Simulation summary

With r2SCAN, we obtain for the (110) surface of SnGe7 [P-43m] (ending in 4 Ge over SnGe3 and, on the other side, ending in SnGe3 over 4 Ge) a mean surface energy γ of 1.05 J m⁻² and an average tensile surface stress (τ_11 + τ_22)/2 of 0.4 N/m.